Calculated properties

Q: What does HISS give for an O vacancy with 2 N in place of 2 O beside it near the interface of amorphous Al2O3 on β-Ga2O3(-201) (1.1 Å into the β-Ga2O3 from interface 1) (remark: one site in one model; the defect moves or rebonds away from this site; includes a wider rearrangement of the stack; the same calculation in HSE06 missed its lab check)?
A: The (+1/0) charge transition level above the VBM of β-Ga<sub>2</sub>O<sub>3</sub> is 3.38 eV.